{"formula": "layer of adsorbed C6H6 on β-Mo2N(001) with mixed Mo/N termination", "case": "slab cell with a surface area of 1.62 nm²", "xc": "rev-vdW-DF2", "remark": "at best metastable in rev-vdW-DF2; a forced packing, past saturation", "work function (3.1 per nm²) [eV]": 3.46, "mean Bader charge per adsorbate (3.1 per nm²) [e]": -0.65, "work function (3.7 per nm²) [eV]": 3.54, "mean Bader charge per adsorbate (3.7 per nm²) [e]": -0.46}
{"formula": "H/θ-CuAl2(001) adlayer system with atomic H on the Al termination", "case": "slab cell with a surface area of 1.46 nm²", "xc": "rev-vdW-DF2", "remark": "the surface itself rearranges", "work function (13.7 per nm²) [eV]": 5.45, "mean Bader charge per adsorbate (13.7 per nm²) [e]": -0.74, "work function (16.4 per nm²) [eV]": 5.30, "mean Bader charge per adsorbate (16.4 per nm²) [e]": -0.74, "work function (24.0 per nm²) [eV]": 5.38, "mean Bader charge per adsorbate (24.0 per nm²) [e]": -0.75}
{"formula": "pseudomorphic Rh/Nb(110)", "case": "1 monolayer", "xc": "r2SCAN+rVV10", "work function [eV]": 4.50, "shortest distance from the first layer to substrate Nb [Å]": 2.57, "Bader charge per atom of the first layer [e]": -0.56, "magnitude of the top layer's Hirshfeld spin moment per atom [μB]": 0.00, "top layer's d-band centre relative to the Fermi level [eV]": -1.55}
{"formula": "NiSi", "sg": "Pnma", "case": "isolated 1.17 nm thick (010) slab, 7 monolayers", "xc": "RPBE on rescaled r2SCAN geometries", "remark": "this method missed its lab check on elements' work functions", "work function [eV]": 4.63}
{"formula": "an adlayer of atomic I on Hf/N-terminated HfN(100)", "case": "1.03 nm² cell", "xc": "rev-vdW-DF2", "remark": "lies above a mixture of thinner and denser layers in rev-vdW-DF2; the program warned about an electronic state", "work function (6.8 per nm²) [eV]": 5.00, "mean Bader charge per adsorbate (6.8 per nm²) [e]": -0.48}
{"formula": "AsTa", "sg": "I41md", "case": "isolated [110] wire in vacuum, 0.95 nm in diameter,, wire stoichiometry Ta10As10, 20 atoms in the 1D unit cell", "xc": "r²SCAN", "remark": "this method missed its lab check on elements' work functions; partly reconstructed from the ideal cut; counted from a Fermi level inside its gap", "work function [eV]": 4.36}
{"formula": "AlRu", "sg": "Pm-3m", "case": "isolated 0.42 nm thick (110) slab, 2 monolayers", "xc": "RPBE on rescaled r2SCAN geometries", "remark": "this method missed its lab check on elements' work functions", "work function [eV]": 4.42}
{"formula": "N(CH3)2 adsorbed on N/Ti-terminated TiN(100)", "case": "slab cell with a surface area of 1.07 nm²", "xc": "rev-vdW-DF2", "work function (3.7 per nm²) [eV]": 3.37, "mean Bader charge per adsorbate (3.7 per nm²) [e]": -0.48, "work function (4.7 per nm²) [eV]": 3.34, "mean Bader charge per adsorbate (4.7 per nm²) [e]": -0.47, "work function (5.6 per nm²) [eV]": 3.21, "mean Bader charge per adsorbate (5.6 per nm²) [e]": -0.47}
{"formula": "clean Ni(100) surface after uptake of 16.7 S atoms/nm²", "case": "0.96 nm² slab cell", "xc": "RPBE//r2SCAN+rVV10", "remark": "a rebuilt layer, which a real surface needn't reach; its electronic state is in doubt; r2SCAN+rVV10 missed its lab check on level shifts", "work function [eV]": 5.00, "change in work function from the unmodified surface [eV]": 0.22}
{"formula": "N(CH3)2 adsorbed on Al/Co-terminated CoAl(110)", "case": "slab cell with a surface area of 0.91 nm²", "xc": "rev-vdW-DF2", "remark": "the surface itself rearranges; at best metastable in rev-vdW-DF2; a forced packing, past saturation", "work function (8.8 per nm²) [eV]": 3.46, "mean Bader charge per adsorbate (8.8 per nm²) [e]": -0.81}
{"formula": "AlNi", "sg": "Pm-3m", "case": "isolated 0.74 nm thick (111) slab, 9 atomic layers thick, Al-terminated top and bottom, top side covered with 7.1 ordered F adatoms per nm²", "xc": "RPBE on rescaled r2SCAN geometries", "remark": "this method missed its lab check on elements' work functions", "work function (mean of the top and bottom faces) [eV]": 5.64}
{"formula": "pseudomorphic Au/Mo(100)", "case": "3 ML", "xc": "r2SCAN+rVV10", "remark": "the slab's magnetism may be an artefact", "work function [eV]": 5.05, "shortest distance from the first layer to substrate Mo [Å]": 2.82, "Bader charge per atom of the first layer [e]": -0.44, "magnitude of the top layer's Hirshfeld spin moment per atom [μB]": 0.00, "top layer's d-band centre relative to the Fermi level [eV]": -3.37}
{"formula": "Al", "sg": "Fm-3m", "case": "isolated 0.46 nm thick (111) slab, 2 monolayers", "xc": "RPBE on rescaled r2SCAN geometries", "remark": "this method missed its lab check on elements' work functions", "work function [eV]": 4.11}
{"formula": "Ir(211) surface with adsorbed 1,3-cyclohexadiene", "case": "1.09 nm² cell, chd: 1,3-cyclohexadiene", "xc": "rev-vdW-DF2", "remark": "a forced packing, past saturation", "work function (3.7 per nm²) [eV]": 3.63, "mean Bader charge per adsorbate (3.7 per nm²) [e]": -0.26}
{"formula": "atomic iodine adsorbed as a layer on Si-terminated NiSi2(111)", "case": "slab cell with a surface area of 1.15 nm²", "xc": "rev-vdW-DF2", "work function (3.5 per nm²) [eV]": 5.17, "mean Bader charge per adsorbate (3.5 per nm²) [e]": -0.41, "work function (4.3 per nm²) [eV]": 5.23, "mean Bader charge per adsorbate (4.3 per nm²) [e]": -0.40, "work function (5.2 per nm²) [eV]": 5.11, "mean Bader charge per adsorbate (5.2 per nm²) [e]": -0.39}
{"formula": "one Cd atom on free-standing monolayer 1H-TaS2 with one S vacancy in the upper face", "case": "where it lands from above, in a periodic sheet of 47 atoms", "xc": "rev-vdW-DF2", "work function (on the atom's side) [eV]": 5.57}